1. InAl4As4Sb (Imm2), (010) surface, 8.2 Å film: MACE-MPA-0 (machine-learned potential) surface energy per unit area 0.54 J m⁻²
2. As2Cu4Sr (R-3m), (10-10) slab, 6.1 Å slab: LDA (remark: doubtful: it includes the strain energy of another functional's geometry) surface energy per unit area 1.35 J m⁻²
3. RhO2 (P42/mnm), (100) surface, 6.7 Å film: PBE (remark: doubtful: it includes the strain energy of another functional's geometry) surface energy per unit area 1.43 J m⁻²
4. CsO2Sb (C2/c), (001) slab, 7.1 Å slab: LAK (remark: doubtful: it includes the strain energy of another functional's geometry) surface energy per unit area 0.30 J m⁻²
5. CoCuSi2 (Pmn21), (010) slab, 10.4 Å slab: LDA (remark: doubtful: it includes the strain energy of another functional's geometry) surface energy per unit area 2.30 J m⁻²
6. CdSe3Te2Zn4 (R3m), (11-20) slab, 4.2 Å slab: optB88-vdW (remark: doubtful: it includes the strain energy of another functional's geometry) surface energy per unit area 0.37 J m⁻²
7. L10 CuNi, (110) slab, 10.5 Å slab: SevenNet-0 (machine-learned potential) surface energy per unit area 1.68 J m⁻²
8. AuCuSn8 (C222), (100) slab, 12.9 Å slab: WC (remark: doubtful: it includes the strain energy of another functional's geometry) surface energy per unit area 0.79 J m⁻²
9. RbC8 (P6/mmm), (10-10) surface, 17.1 Å film: PW91 (remark: doubtful: it includes the strain energy of another functional's geometry) surface energy per unit area 2.46 J m⁻²
10. ullmannite-type NiSbSe, (001) slab, 12.1 Å slab: PBEsol surface energy per unit area 0.64 J m⁻²
11. LaCuOSe (P4/nmm), (100) surface, 4.1 Å film: PBE+D3 surface energy per unit area 0.88 J m⁻²
12. FeMnPt (P3m1), (11-20) slab, 3.9 Å slab: LDA (remark: doubtful) surface energy per unit area 2.93 J m⁻²